## HfO2/nitrided SiO2 on Si(001), O atom (bonded to 4 Hf at 2.06 to 2.47 Å; 3.6 Å into the amorphous HfO2 from the SiO2/HfO2 interface nearest the channel's upper face) in a stack
r²SCAN ΔSCF on HSE06 geometries results
remark: atoms' shifts narrowly missed their lab check; one small model of the interface; includes this model's interface dipole
O 1s core-level shift relative to the mean binding energy inside the amorphous SiO$_2$ on the channel's top face: -1.22 eV

## β-Si$_3$N$_4$, H$_{i}$, N↑ − N↓ equivalent to 0 μB at q = +1 and 1 μB at q = 0, higher-lying local minimum at q = +1
r²SCAN results
remark: a lower electronic state was found; one charge is never the lowest (negative U); such values missed their lab check
structural relaxation energy of the q = +1 state from the atomic positions of the q = 0 state: 3.78 eV

## reactant complex of the gas-phase abstraction Ni(dmap)2 + H → Ni(CH3N(CH2)CH2CH(CH3)O)(dmap) + H2, doublet; dmap: 1-dimethylamino-2-propoxide
ωB97X-D3(BJ) results
relative entropy at 298 K and 1 bar (vs. separated reactants): -88.0 J/(mol K)
r(Ni–H) for the extra bond linking the two reactants: 1.44 Å
bond order (Mayer) of the additional Ni···H bonding interaction between the reactants: 0.92
Hirshfeld fragment charge (first reactant): 0.03 e
integrated spin density on the atoms of reactant 1: 0.98

## gas-phase reaction BCl2(NEt2) → BCl2(NHEt) + C2H4
PBE0-D3(BJ) results
remark: not checked against measurements
reaction enthalpy change, ΔH$_{rxn}$ (298 K): 90.3 kJ/mol
reaction entropy at a temperature of 298 K and a pressure of 1 bar: 177 J/(mol K)

## monoclinic ZrO$_2$ (P2$_1$/c, No. 14), Mo$_{Zr}$, N↑ − N↓ equivalent to 0 μB at q = +2 and 1 μB at q = +1
DD-r²SCAN results
remark: such values missed their lab check
free-to-bound emission linewidth at 0 K (electron capture in charge state +2): 0.58 eV

## N vacancy near the interface of Si$_3$N$_4$ on polar Al$_{0.25}$Ga$_{0.75}$N surfaces, depth 3.7 Å in a-Si$_3$N$_4$ from interface 2 with the N face (000-1) of Al$_{0.25}$Ga$_{0.75}$N, site with 3 Si neighbours
HSE results
remark: one site in one model; one charge is only metastable; the glass itself may hold the carrier; this method missed its lab check; includes rebonding
defect level above the Al$_{0.25}$Ga$_{0.75}$N VBM for a change of charge from +2 to +1 with atoms frozen in the initial-state geometry: 1.87 eV
reorganisation energy released in charge state +1 after vertical charge transition from +2: 1.45 eV
mass-weighted structural difference between the equilibrium geometries in charge states +2 and +1: 2.3 amu^½ Å

## wurtzite AlN with Be on 4.17% of the cation sites and Ge on 4.17% of the cation sites, stress-free, one quasi-random Al44Be2Ge2N48 cell, single domain
r²SCAN results
remark: not checked against measurements
piezoelectric tensor element e33: 1.40 C/m2
piezoelectric tensor element e31: -0.54 C/m2
piezoelectric tensor element e15: -0.27 C/m2
effective piezoelectric stress coefficient e$_{31}$,f of a clamped film: -0.91 C/m2

## Mo(110)-(2×1) with 0.5 ML of O in threefold hollow sites, Si atom (bonded to 3 C and Cl) of intact adsorbed SiMe3Cl, coverage 0.89 × 10¹⁴ cm⁻²
PBEsol ΔSCF on r²SCAN+rVV10 geometries results
remark: not checked against measurements; at best metastable, as a reacted form is lower
Si 2p3/2 core-level shift relative to Si bonded to 3 C and Cl in gas-phase SiMe3Cl (adsorbate-free surface's work function added): -0.46 eV